Mg2SiO4 (P-3m1); HSE06+BSE; binding energy of the lowest zero-momentum exciton: 0.751 eV; refractive index at 589 nm including excitonic effects: 1.717 [measured: Mg2SiO4 (forsterite, Pnma): refractive index 1.66 (at 589 nm)]
Pt$_{2}$FeTa (I4/mmm), ↑↑ spin arrangement; r2SCAN; V/N: 14.9 Å³ per atom
Zn$_{2}$Cd$_{2}$SeTe$_{3}$ (Pmm2); PET-OMat-S+D3(BJ) (machine-learned potential); formation enthalpy: -0.41 eV atom⁻¹
SnH2Br2 (C2/c); GW (G0W0 from HSE06); computed lowest direct band-gap energy E$_{dir}$: 6.148 eV
Zn$_{2}$HgBe$_{2}$Se$_{5}$ (R3m); r2SCAN; reciprocal of the direction-averaged inverse hole effective mass: 0.465 m₀
Rb2CrCl2Br2 (I4/mmm), on the lattice of Rb2MgCl2Br2; PBEsol; magnetic moment per atom: 0.57 μ_B/atom
V7Zn (I4/mmm); PET-OMat-S (machine-learned potential); V/N: 13.6 Å³ per atom
ScPtAgAl (F-43m), on the lattice of ScPtCuAl; PBEsol; computed band-gap energy: 0.00 eV
Sn$_{4}$Mn$_{4}$YLa$_{2}$ (Immm), at p = 2 GPa; r2SCAN (remark: not the ground state); V/N: 23.4 Å³ per atom
Ti4Ru2Fe4Ir2Zn3Ga (Fmm2), at 2 GPa; PBEsol; average DOS within approximately ±0.4 eV of the Fermi level: 0.907 states/eV per atom; degree of spin polarisation around E$_{F}$: -56.53 %; maximum spin magnetic moment on a single atom: 1.369 μB
HfPt (Pmma); HSE06; average DOS within approximately ±0.2 eV of the Fermi level: 0.417 states/eV per atom; average Fermi velocity: 5.956 10⁵ m/s
TbPtSb (F-43m); r2SCAN; formation enthalpy: -1.38 eV atom⁻¹
Au$_{2}$Mo (Immm); EAM (force field) (remark: without LO-TO splitting); highest phonon wavenumber at q = 0 (without LO–TO splitting): 142 cm-1
CoMnF$_{6}$ (R$\bar{3}$); r2SCAN (remark: not the ground state); magnetic moment per atom: 0.75 μ_B/atom
Zn$_{3}$Sn$_{3}$Se$_{4}$Te$_{2}$ (P3m1); PET-OMAD-S (machine-learned potential) (remark: without LO-TO splitting); highest phonon wavenumber at q = 0 (without LO–TO splitting): 209 cm-1
Al$_{4}$Mg$_{4}$CaSrN$_{8}$ (P1), +1.5% equibiaxial strain in (001); PBEsol; V/N: 12.4 Å³ per atom
TiPt4S3Se7 (P3m1); r2SCAN; average DOS within approximately ±0.4 eV of the Fermi level: 0.173 states/eV per atom
CuV$_{3}$ (Cmmm); r2SCAN; V/N: 12.8 Å³ per atom
Ga$_{8}$Ni$_{3}$CoSr$_{4}$ (Cm); PBEsol; V/N: 19.5 Å³ per atom
SrMoTeO6 (P312), on the lattice of SrMnTeO6; PBEsol; computed lowest direct band-gap energy E$_{dir}$: 1.079 eV
Mg$_{2}$Ca$_{2}$SiGe (Pmc2$_{1}$); PBEsol; reflectivity R(λ = 589 nm): 61.34 %; n(589 nm): 4.727; imaginary part of the refractive index at 589 nm: 4.013; n(193 nm): 0.809; imaginary part of the refractive index at 193 nm: 1.856
MgMn3SeTe3 (Amm2), on the lattice of MgZn3SeTe3; PBEsol+DMFT; largest local d moment surviving at long times in the paramagnet: 4.803 μB; largest instantaneous d-shell magnetic moment: 4.823 μB
AlRuSr$_{2}$Se$_{6}$ (Fm$\bar{3}$m); LDA (remark: doubtful: it includes the strain energy of another functional's geometry); formation enthalpy: -0.75 eV atom⁻¹
ZrCaTeO$_{6}$ (P312); PET-OMat-S (machine-learned potential); elastic tensor component C$_{44}$: 34.00 GPa; VRH Poisson's ratio: 0.293; polycrystalline longitudinal sound velocity: 5.670 km s⁻¹; polycrystalline shear wave velocity: 3.066 km s⁻¹; θ$_{D}$ from the mean sound velocity: 421.0 K
Ti$_{2}$Al$_{2}$O$_{7}$ (C2/c), at p = 12 GPa; DD-RSH-CAM; computed lowest direct band-gap energy E$_{dir}$: 6.392 eV
FeBe$_{4}$Si (F$\bar{4}$3m); r2SCAN (remark: doubtful); CBM effective mass: 0.86 m₀
stannite Cu2CdGeSe4 (I-42m), -2% biaxial strain in the (001) plane; PBEsol+D3(BJ); energy difference ΔE with respect to the unstrained lattice: 4.054 meV/atom; average in-plane stress (tensile positive): -1.432 GPa
Rb2ScSbTe4 (P2/m); HSE06; formation enthalpy: -1.01 eV atom⁻¹
K2Cd (P6/mmm); BLYP; average DOS within approximately ±0.2 eV of the Fermi level: 0.809 states/eV per atom; average Fermi velocity: 5.243 10⁵ m/s
V$_{2}$NbTiN$_{4}$ (P4/mmm), -2% equibiaxial strain in (110); r2SCAN; out-of-plane strain normal to (110): 1.019 %
Ni$_{2}$La$_{3}$S$_{6}$ (I4/mmm), (001) biaxial strain, ε$_{∥}$ = +2.4%, ε$_{⊥}$ = 0; LDA; computed band-gap energy: 0.00 eV
W2NiPt (Pmmm); PBEsol; average DOS within approximately ±0.2 eV of the Fermi level: 0.717 states/eV per atom; average Fermi velocity: 3.771 10⁵ m/s; Voigt–Reuss–Hill shear modulus: 110.3 GPa; Young's modulus (Voigt–Reuss–Hill average): 295.2 GPa; VRH Poisson's ratio: 0.338; polycrystalline longitudinal sound velocity: 4.968 km s⁻¹